Calculated properties

cubic CrF₆KPd (F-43m, #216) by r²SCAN -> cell volume per atom 14.9 Å^3/atom
orthorhombic OsRe₂U₂ (Cmcm, #63) by r²SCAN -> cell volume per atom 17.4 Å^3/atom